{"formula": "orthorhombic Mg2InSbN4", "sg": "Pmn2_1", "xc": "r2SCAN+rVV10", "time between a hot electron's emissions of polar phonons [fs]": 13.3, "cooling rate of a hot electron by polar phonons [eV/ps]": 5.932, "mass of a hot electron [mₑ]": 0.193, "difference 1/ε∞ − 1/ε0 behind the cooling": 0.0775}